Calculated properties

3C-SiC, complex of a C-on-Si antisite and O substituting for C, 3C polytype, charge +1, spin 1/2, about C3v symmetry, nucleus: Si with 4 C at 1.87 to 1.94 Å, 3.05 Å from the atom with the most spin, mean of 6 alike by DD-PBE0 on HSE06 geometries (remark: the isotropic part lacks core polarization) -> isotropic ²⁹Si hyperfine coupling a -12.5 MHz, axial ²⁹Si hyperfine coupling b (A∥ = a + 2b) -2.01 MHz